Calculated properties

Within MACE-MPA-0 (machine-learned potential), Ti$_{2}$N (space group P-3m1) (remark: without LO-TO splitting) is found to have a highest phonon wavenumber at q = 0 (without LO–TO splitting) of 496 cm-1.